ωB97M-V//ωB97X-D3(BJ) run on the gas-phase dissociation GaBr3(SMe2)⁺ → GaBr2(SMe2)⁺ + Br (remark: not checked against measurements) finished: dissociation energy (T = 0 K) = 0.74 eV
ωB97M-V//ωB97X-D3(BJ) run on gas-phase dissociation LaCl2(NHMe)⁻ → LaCl(NHMe)⁻ + Cl (remark: not checked against measurements) finished: dissociation energy (T = 0 K) = 5.39 eV